Calculated properties

Crystal & Symmetry & Theory & Result \\
\hline
Ba3AlO5 & Pnma & DFT-HSE06 & calculated electronic band gap 1.79 eV \\
La$_{7}$Ag$_{8}$GaO$_{16}$ & No. 8 & B3LYP & total magnetic moment per atom 0.00 μB/atom \\